First-principles data

orthorhombic Al3 Ga1 Mo4 Zr4 in No. 38, (001) plane strained biaxially by -2.4% | PET-OMat-S (machine-learned potential) | lowest q = 0 optical phonon frequency ν_opt (minus sign if imaginary): 45.96 cm^-1
monoclinic O8 Ta2 W1 in No. 8, (001) plane strained biaxially by +1.5% | SevenNet-0 (machine-learned potential) | lowest q = 0 optical phonon frequency ν_opt (minus sign if imaginary): -153.6 cm^-1